Computed values

Formula	Case	Theory	Remark	Core-level Si 2p3/2 binding energy (from the vacuum level of the adsorbate-free surface, calibrated to one measured line) [eV]	Core-level Si 2p3/2 binding-energy shift (relative to the substrate's own line) [eV]
clean (100) surface of silicon with p(2×2) ordering of buckled dimers	surface Si atom (bonded to 3 Si, and to N of the adsorbate; 0.4 Å below the adsorbate-free surface's top heavy atom; one of 3 alike) beside reacted Sn(NMe2)4 (split into C6H18N3Sn (on Si) and C2H6N (on Si)), coverage 0.85 per nm²	PBEsol ΔSCF on r2SCAN+rVV10 geometries	its lab check passed, but had no case like this; other products may be lower	104.90	0.56